crystal & space group & system & theory & remark & work function Φ [eV] & measured \\
\hline
YB6 & Pm-3m & (111) surface, 9.3 Å film & r2SCAN meta-GGA & - & 4.26 & YB6 (Pm-3m): work function 2.2 eV \\
zinc oxide & - & (100) film, approximately 11 Å thick, with Cu on the outermost Zn sites & HSEsol & doubtful: this k-mesh is coarse for a metal & 6.30 & - \\